Computed values

1. the gas-phase dissociation CH2FI → CHFI + H: PBE0-D3(BJ)//ωB97X-D3(BJ) (remark: not checked against measurements) bond dissociation energy at 0 K 4.03 eV
2. N-doped monoclinic ZrO₂ (P21/c) with N on 3.12% of anion sites and charge-compensating vacancies on 1.56% of O sites, clamped to the polar phase's (111) plane at +2% biaxial strain, in its own lowest orientation, Zr32O61N2 cell: r2SCAN+rVV10 (remark: not checked against measurements) minimum pseudocubic lattice parameter 4.985 Å, length of the middle pseudocubic axis 5.144 Å, longest pseudocubic lattice constant 5.340 Å
3. indium gallium zinc oxide (ZnInGaO₄) (space group No. 160), antimony dopant on a zinc site (Sb(Zn)), ordered model, charge +3, no free-carrier scattering, 1e20 defects/cm³, averaged over directions: HSE06 (partly with r2SCAN force constants) + T-matrix and Boltzmann transport (remark: the same calculation in r2SCAN missed its lab check on dopants that give free carriers; the defect's scattering is probably a little low; the real, disordered material conducts heat much less well) κph at room temperature for a 20 nm phonon-boundary scattering length 4.66 W/(m·K), κph at room temperature for a 100 nm phonon-boundary scattering length 7.53 W/(m·K), κph at room temperature for a 1000 nm phonon-boundary scattering length 12.3 W/(m·K)
4. Re(0001) with 3.8×10¹⁴ Cl/cm² on its terrace, etch step *ReCl3 + *Cl → ReCl4(g) (the Re is an adatom, and takes Cl from the terrace), 1.05 nm² cell: rev-vdW-DF2//r2SCAN+rVV10 (remark: not checked against measurements; a higher saddle may lie on the way; the open-shell product is less sure; the path was followed in a higher electronic state) highest overall barrier between any state and a later state, with the desorption step counted 5.49 eV
5. clean MgO(100), reaction Mg(HCOO)* + HCOOH(g) → Mg(HCOO)2* + H* (on O) at a top Mg atom (originally bonded to 5 O), 1.41 nm² cell: ωB97M-V//r2SCAN+rVV10 (remark: not checked against measurements; a state may be metastable) ΔE_uptake of the ligand -0.84 eV
6. amorphous WO₃ surface bearing 4.1 OH groups per square nanometer, a model of the native oxide on W metal, reaction hexyne → C6H9* + H* (by C-H scission; hexyne = 3-hexyne), 1.46 nm² cell, gas at 10 Pa: transition-state theory on optB88-vdW//r2SCAN+rVV10 (remark: r2SCAN+rVV10 missed its lab check on sticking probabilities; a by-product's leaving isn't counted; a lower path may exist; a spin crossing wasn't calculated; its electronic state is in doubt; one patch of a glass that a learned potential made; the product can fall back, so it assumes a further step that takes 1 s; with estimated vibrations) log10 of the site-normalised net rate (s⁻¹) at 150 °C, parallel reactions not considered -21.6, log10 of the site-normalised net rate (s⁻¹) at 250 °C, parallel reactions not considered -20.2, log10 of the site-normalised net rate (s⁻¹) at 350 °C, parallel reactions not considered -19.3, log10 of the site-normalised net rate (s⁻¹) at 450 °C, parallel reactions not considered -18.7
7. Br⁺ fragment ion production via e⁻ + CH₂FBr → CH₂F + Br⁺ + 2e⁻ in the gas phase: PBE0-D3(BJ)//ωB97X-D3(BJ) minimum energy thermochemically required for the reaction at 0 K 14.66 eV
8. a 3-atom Rh cluster on θ-TaN(0001), with a full layer of NH in the places of the next N, unreacted with the surface: DFT (PBEsol) (remark: the same calculation in r2SCAN+rVV10 missed its lab check; rests on an intact structure that is metastable against reacting with the surface; an idealized termination) energy of the heaped or upright form less the flat-lying form -0.83 eV
9. one Zn atom adsorbed on suspended graphene with an SW(55-77) defect: r2SCAN+rVV10 (remark: not checked against measurements) activation energy for penetration of the sheet from the site where it lands 5.70 eV
10. (Y_Hf, V_O) defect pair at the 180° domain wall parallel to (100) in the polar orthorhombic Pca2₁ phase of HfO₂, with the tetragonal pattern kept and the polar layers in register, charge +1, defect at (0.5, 0, 0.5) and (0.25, -0.25, 0.75) of the non-polar parent's cell, 3-fold O site, one defect per 51 Å² of wall, wall moving with oxygen staying in its cation tetrahedron: PBEsol on r2SCAN+rVV10 geometries (remark: not checked against measurements; the wall slides freely from some places; the fixed cell favours places midway through a step; depends on the cell's width; a well on the path isn't counted; uncorrected for its images' field, which can attract the wall) overall DW propagation barrier across the defect site (easier direction) 0.805 eV, maximum cumulative energy rise as the domain wall passes the defect, harder direction 0.945 eV
11. amorphous indium-zinc oxide (1:1 In:Zn), In atom (bonded to 6 O; 3.59 Å from the defect) at an O vacancy holding two H (charge 0; as two H on metals; the missing O was bonded to 2 In and 1 Zn; nearest metals Zn at 1.9 Å, In at 2.0 Å, In at 2.1 Å, In at 3.1 Å and In at 3.4 Å): DFT (r2SCAN) (remark: such values missed their lab check, which had only other elements; a learned potential made the glass; includes a lasting rearrangement of the glass) ¹¹⁵In nuclear quadrupole coupling constant (C_Q) 220 MHz, electric field gradient asymmetry parameter 0.26
12. OH-terminated SiO₂(101) (α-cristobalite, single silanols, 4.9 OH nm⁻²), etch step (*O)2Si(OH)2 + H2O(g) + NH3(g) → (*O)Si(OH)3 + *OH + NH3(g) (H2O breaking the Si-O back bond, with NH3 as the proton's relay; once the site has reacted with 1 H2O), 1.63 nm² cell: HSE06-D3(BJ)//r2SCAN+rVV10 (remark: r2SCAN+rVV10 missed its lab check on barriers; a higher saddle may lie on the way; the saddle covers only a later part of the step; the saddle covers only part of the step) Ea,rev (from adsorbed products) 0.50 eV
13. the reaction Ru(cymene)* → Ru* + cymene* on Ru(10-15), cymene: p-cymene: harmonic transition-state theory on optB88-vdW//rev-vdW-DF2 (remark: the same calculation in rev-vdW-DF2 missed its lab check on barriers; DFT didn't follow the whole path; an earlier saddle may be higher) log10 of the forward rate constant in s⁻¹ at 200 °C 1.3, log10 of the forward rate constant in s⁻¹ at 300 °C 3.5, log10 of the forward rate constant in s⁻¹ at 400 °C 5.0, log10 of the reverse rate constant in s⁻¹ at 300 °C, per site at unit coverages 5.0
14. a rearranged form of bare β-Ga2O3(010), after adsorbing 2.9 HCl per nm², 1.37 nm² cell: r2SCAN+rVV10 (remark: from a provisional projection) initial mean ICOHP of intact Ga–O backbonds, surface Ga later bonded to 1 added Cl -5.59 eV, ⟨ICOHP⟩ of intact Ga–O backbonds, after modification, surface Ga with 1 added Cl -4.36 eV
15. bare Mo(110), surface Mo atom (bonded to H and 10 Mo; level with the adsorbate-free surface's top heavy atom; one of 3 alike) beside the adsorbed product of the step aniline → NHPh* + H* (aniline dissociates at a bond to H), coverage 0.89 per nm²: r2SCAN ΔSCF on r2SCAN+rVV10 geometries (remark: its lab check passed, but had no case like this; the product may have lower forms) molybdenum 3d5/2 electron binding energy below the Fermi level after calibration against a single experimental peak 227.73 eV, Mo 3d5/2 binding energy shift relative to the substrate peak -0.17 eV, initial-state term of ΔEB(Mo 3d5/2) relative to the substrate line -0.08 eV, final-state contribution to the Mo 3d5/2 core-level shift relative to the substrate peak -0.09 eV
16. gas-phase reaction ScCl3(AsH3) → ScCl3 + AsH3: a collision-limit estimate on r2SCAN-D4//PBE0-D3(BJ) (remark: not checked against measurements) upper-bound log10 k(p→∞) at 200 °C, with k in s⁻¹ 8.8, upper-bound log10 k(p→∞) at 300 °C, with k in s⁻¹ 10.2, upper-bound log10 k(p→∞) at 400 °C, with k in s⁻¹ 11.2
17. amorphous phase of GeO₂, reaction Ge-O + H2O → Ge-OH + H-O of one molecule with one Ge-O bond, at one 1.77 Å bond picked for a low transition state and for a low product, with the attacked Ge bonded to 4 O, and the leaving O to 2 Ge at an angle of 114° to the bond: r2SCAN+rVV10 (remark: this method missed its lab check on reaction energies; a learned potential made the glass) Gibbs free energy of reaction at 25 °C with each gas at 1 bar -0.34 eV, Gibbs free energy of reaction at 400 °C with each gas at 1 bar 0.26 eV, Gibbs free energy of reaction at 900 °C with each gas at 1 bar 1.03 eV
18. interstitial H inside the layer in free-standing monolayer 1T-ZrS2: r2SCAN+rVV10 (remark: a shallow level, mostly set by the cell's size; depends on the cell's size; the same atoms are lower as another defect; one charge is never the lowest in HSE06 (negative U); such values missed their lab check) (+/0) thermodynamic transition level above the valence band edge 1.31 eV, (+/0) thermodynamic transition level below the conduction band edge 0.23 eV, (+1/0) charge transition level relative to the vacuum level -5.49 eV
19. gas-phase reaction AlMe2(OH) → AlMe(OH) + Me: a collision-limit estimate on ωB97M(2)//PBE0-D3(BJ) (remark: not checked against measurements) upper-bound log10 k(p→∞) at 200 °C, with k in s⁻¹ -20.8, upper-bound log10 k(p→∞) at 300 °C, with k in s⁻¹ -14.0, upper-bound log10 k(p→∞) at 400 °C, with k in s⁻¹ -9.3
20. amorphous oxide with a metal composition of In:Ga:Zn = 1:2:1, O atom (bonded to 1 In, 1 Ga and 1 Zn; 1.98 Å from the defect) at interstitial H (charge +1; as a hydroxyl; nearest metals Ga at 2.4 Å, Ga at 2.4 Å, Zn at 2.4 Å, Ga at 2.7 Å and Zn at 2.9 Å): DFT (r2SCAN) (remark: such values missed their lab check; a learned potential made the glass) C_Q(¹⁷O) 4.22 MHz, electric field gradient asymmetry parameter 0.75
21. H₂* on Ir(211): r2SCAN+rVV10//rev-vdW-DF2 (remark: the same calculation in rev-vdW-DF2 missed its lab check on binding energies; some starts fell apart, so it may be short-lived) Gibbs adsorption energy within the harmonic approximation at 200 °C and 10 Pa 0.63 eV, Gibbs adsorption energy within the harmonic approximation at 300 °C and 10 Pa 0.77 eV, Gibbs adsorption energy within the harmonic approximation at 400 °C and 10 Pa 0.90 eV
22. alpha-alumina (space group No. 167), beryllium dopant on an aluminum site (Be(Al)): r2SCAN with HSE06 band edges + a polaron self-interaction correction (remark: such peaks were too low in GaN; this method missed its lab check on levels) PL peak position for radiative electron capture by the 0 charge state 4.55 eV
23. isolated system of one neutral zirconium atom and one neutral rhodium atom, lowest electronic state found, relative to the separate atoms: scalar-relativistic CCSD(T) (remark: not checked against measurements) pair potential V(r) at r = 0.45 Å 3615.6 eV, pair potential V(r) at r = 0.5 Å 2611.8 eV, pair potential V(r) at r = 0.6 Å 1477.2 eV, pair potential V(r) at r = 0.7 Å 881.9 eV, pair potential V(r) at r = 0.8 Å 524.8 eV, pair potential V(r) at r = 0.9 Å 308.0 eV
24. Ba1 Ni1 Sn3 (space group No. 107), r2SCAN structure: hybrid DFT (HSE06) resistivity–mean free path product for transport along a, constant-λ approximation 17.3 ×10⁻¹⁶ Ω m², c-axis ρ₀λ figure of merit in the constant-mean-free-path approximation 26.3 ×10⁻¹⁶ Ω m², ρλ product (constant mean free path, from the direction-averaged conductivity) 19.5 ×10⁻¹⁶ Ω m²
25. transfer of SiI₃ from adsorbed cyclo[C(CH₂CH₃)(SiI₃)CHCHCHCH] to the Ni-terminated δ-Ni₂Si(100) surface (axes b < a < c) to leave adsorbed ethylcyclopentadienyl: harmonic transition-state theory on RPBE//rev-vdW-DF2 (remark: the path may rise further; only an estimate, as no saddle converged; further bonds break past the saddle) log10 of the forward rate constant in s⁻¹ at 200 °C 5.6, log10 of the forward rate constant in s⁻¹ at 300 °C 6.7, log10 of the forward rate constant in s⁻¹ at 400 °C 7.5, log10 of the reverse rate constant in s⁻¹ at 300 °C, per site at unit coverages -11.4, log10 of the reactive sticking probability at 300 °C -10.5
26. [Cu(NH₃)₆]2+ cation in aqueous media, octahedral, doublet: ωB97M-V/SMD//B3LYP-D4 with no outer waters lowest Wiberg bond order from Cu to ammonia 0.07, highest Wiberg bond order from Cu to ammonia 0.21
27. GaN(0001), with three F for every four top Ga atoms, reaction Ga* + F* + Sn(acac)2(g) → Ga(acac)* + SnF(acac)(g) at a top Ga atom (originally bonded to 3 N and 3 F), 1.40 nm² cell: rev-vdW-DF2//r2SCAN+rVV10 (remark: not checked against measurements; the polar slab has an unscreened field) ΔE_uptake of the ligand -1.66 eV
28. LiF (100) surface, reaction Li(hfac)* → Li vacancy + Li(hfac)(g) at a top Li atom (originally bonded to 5 F), 1.18 nm² cell: rev-vdW-DF2//r2SCAN+rVV10 (remark: not checked against measurements) E_des of the etch product 2.08 eV
29. bixbyite yttrium oxide, hydrogen–oxygen complex (Hᵢ–Oᵢ), in its lowest form at each charge: DD-r2SCAN (remark: not checked against measurements) lowest principal value of the elastic dipole tensor for q = -1, EF = E_VBM (positive = expansive) 5.2 eV, intermediate principal value of the force dipole tensor (elastic dipole, positive for dilation of the crystal) in the -1 charge state, EF at the valence band top 7.0 eV, largest principal value of the elastic dipole tensor in charge state -1 with the Fermi level at the VBM (positive for lattice expansion) 14.8 eV
30. h-BN-like bulk AlN (layers kept flat) with 18.8% of the cations replaced by Ca and 6.25% of the N atoms removed for charge compensation, stress-free, one quasi-random Al39Ca9N45 cell: r2SCAN+rVV10 V/N_cation 21.68 Å³, c/a axial ratio 1.296
31. clean Cu(110) surface after uptake of 11.2 Cl atoms/nm², removal of one surface atom as CuCl(g), 0.72 nm² cell: RPBE//r2SCAN+rVV10 (remark: not checked against measurements; a rebuilt layer, which a real surface needn't reach; an upper bound) removal energy of the most easily removed site found, with surface species providing any ligands 1.55 eV
32. H at an interstitial site in amorphous In-Ga-Zn oxide (In:Ga:Zn = 3:2:1 at. ratio), 174-atom sample no. 4, Fermi level at the conduction band minimum, against ½H2: DD-PBE0 (remark: a learned potential made the glass; not checked against measurements) formation energy at the most stable site in charge state +1 -0.95 eV, ΔEf(q = -1) at the lowest-energy site, with q = -1 limited to the hydride 0.42 eV, energy of formation at the most favourable site as a hydroxyl group with two neighbouring trapped electrons (charge -1) -0.12 eV